First-principles data

When monoclinic LaN2 (#15) is calculated with SevenNet-0 (machine-learned potential), the ΔHf is -0.94 eV atom⁻¹.